DFT results

Ba3Ga4O9 (P-1), holes / r²SCAN + spin-orbit coupling (remark: The holes are so heavy that they may hop rather than move in bands, which the calculation assumes) / peak relaxation-time-normalized power factor at 300 K: 4.2 ×10¹⁰ W/(m K² s) / peak relaxation-time-normalized power factor at 600 K: 5.5 ×10¹⁰ W/(m K² s) / peak relaxation-time-normalized power factor at 900 K: 5.8 ×10¹⁰ W/(m K² s)